DFT results

Compound; Symmetry; Case; Functional; Remark; ³¹P Fermi contact hyperfine constant [MHz]; ³¹P anisotropic hyperfine coupling constant b (A∥ = a + 2b) [MHz]
zinc-blende InP; F-43m; Ga on P's site, charge 0, spin 1, about C3v symmetry, nucleus: P with 4 In at 2.56 to 2.57 Å, 4.18 Å from the atom with the most spin, mean of 6 alike; PBEsol on HSE06 geometries; "the ground state is unsure; the isotropic part lacks core polarization; in a test radical the isotropic part was over 25% off the all-electron value"; 32.7; 12.2